Crystal  Symmetry  Case  Method  Remark  DOS within ~0.4 eV of EF [states/eV per atom]
Pb2CdSnTe4  Cccm  +1.6% uniaxial strain along [100], other dimensions held  HSE06  -  0.041
HfZrMoS6  P312, No. 149  -  r²SCAN+D3(BJ)  doubtful: a missing or small moment may come from starting with too little spin, or none  0.641